First-principles data

| formula | symmetry | case | functional | surface formation energy [J/m2] |
|---|---|---|---|---|
| PdPt3Bi4 | P-3m1 | (11-20) face | DFT (PBEsol) | 0.81 |
| Na6HgTe3 | I4/mmm | (116) surface | r2SCAN+rVV10 | 0.36 |
| A15 V3Sb | Pm-3n | (221) surface | DFT (PBEsol) | 2.45 |
| Al2WO6 | P321 | (10-10) surface | r2SCAN meta-GGA | 1.37 |